{"compound": "RhSr2LiH4", "space_group": "No. 139", "method": "r²SCAN", "formation energy [eV/atom]": -0.52}
{"compound": "La3Th4Sc4", "space_group": "I4/mmm", "method": "PBEsol", "formation energy [eV/atom]": 0.05}
{"compound": "GaCuBr4", "space_group": "No. 112", "method": "HSE06+D3", "formation energy [eV/atom]": -0.77}
{"compound": "Ti3C2", "space_group": "No. 12", "method": "r²SCAN", "formation energy [eV/atom]": -0.90}
{"compound": "Be11C4N2", "space_group": "No. 166", "method": "r²SCAN+rVV10", "formation energy [eV/atom]": -0.52}
{"compound": "ordered Sr0.5Ca0.5F2", "space_group": "No. 166", "method": "vdW-DF3-opt2", "formation energy [eV/atom]": -4.11}
{"compound": "IrSc2", "space_group": "No. 227", "method": "r²SCAN", "formation energy [eV/atom]": -0.80}
{"compound": "CsLiMn2As2", "space_group": "P4mm", "method": "HSE06", "formation energy [eV/atom]": -0.65}
{"compound": "Os4CeLaB4", "space_group": "No. 22", "method": "PBE", "formation energy [eV/atom]": -0.45}
{"compound": "GaNiCuO4", "space_group": "No. 74", "method": "r²SCAN", "formation energy [eV/atom]": -1.32}
{"compound": "GdLiS2", "space_group": "No. 166", "method": "r²SCAN", "formation energy [eV/atom]": -2.07}
{"compound": "SbNH3Cl5", "space_group": "No. 1", "method": "optB86b-vdW", "formation energy [eV/atom]": -0.67}
{"compound": "manganese tungstate (MnWO4)", "space_group": "No. 88", "method": "r²SCAN+U", "formation energy [eV/atom]": -2.18, "experimental value": "MnWO4 (monoclinic, P2/c): formation enthalpy = -1305 kJ/mol (298 K)"}
{"compound": "InCu3PtTm", "space_group": "No. 160", "method": "r²SCAN", "formation energy [eV/atom]": -0.54}
{"compound": "Sc2BPS6", "space_group": "No. 147", "method": "r²SCAN+rVV10", "formation energy [eV/atom]": -1.30}
{"compound": "CdGeN2", "space_group": "I-42d", "method": "PBEsol", "formation energy [eV/atom]": -0.07}
{"compound": "indium(I) chloride (InCl)", "space_group": "No. 63", "method": "r²SCAN+rVV10", "formation energy [eV/atom]": -1.00, "experimental value": "InCl (P213): formation enthalpy = -44.5 kcal/mol, or -0.965 eV/atom (298 K)"}
{"compound": "rubidium lead fluoride (RbPbF3)", "space_group": "No. 63", "method": "r²SCAN+rVV10", "formation energy [eV/atom]": -2.69}
{"compound": "Gd2MgGe2", "space_group": "P4/mbm", "method": "PBE", "formation energy [eV/atom]": -0.78}
{"compound": "YNiZn4", "space_group": "P-6m2", "method": "r²SCAN", "formation energy [eV/atom]": -0.38}
{"compound": "Cu3Li8Sb4", "space_group": "No. 215", "system": "spin polarization neglected", "method": "r²SCAN", "formation energy [eV/atom]": -0.49}
{"compound": "HgV2O6", "space_group": "C2/c", "method": "r²SCAN+rVV10", "formation energy [eV/atom]": -2.06}
{"compound": "Th2K5F13", "space_group": "No. 36", "method": "r²SCAN", "formation energy [eV/atom]": -3.79}
{"compound": "PbGeF6", "space_group": "R-3m", "method": "r²SCAN", "formation energy [eV/atom]": -2.49}
{"compound": "chromium(II) orthosilicate (Cr2SiO4)", "space_group": "No. 15", "method": "r²SCAN+U", "formation energy [eV/atom]": -2.18}
{"compound": "Zn3Rb2TeS3", "space_group": "No. 14", "method": "HSEsol", "formation energy [eV/atom]": -1.02}
{"compound": "Be3Ru5", "space_group": "No. 140", "method": "LDA", "formation energy [eV/atom]": -0.02}
{"compound": "GaCuPd2", "space_group": "No. 225", "method": "r²SCAN", "formation energy [eV/atom]": -0.48}
{"compound": "RuAsTe", "space_group": "P21/c", "method": "r²SCAN", "formation energy [eV/atom]": -0.47}
{"compound": "PtCs3H", "space_group": "No. 221", "method": "r²SCAN+rVV10", "formation energy [eV/atom]": -0.09}
{"compound": "MnCl2", "space_group": "Pnnm", "method": "r²SCAN+U", "formation energy [eV/atom]": -1.62, "experimental value": "MnCl2 (R-3m): formation enthalpy = -1.671 eV/atom (298 K)"}
{"compound": "Nb2BN", "space_group": "Cmcm", "method": "PBE", "formation energy [eV/atom]": -0.95}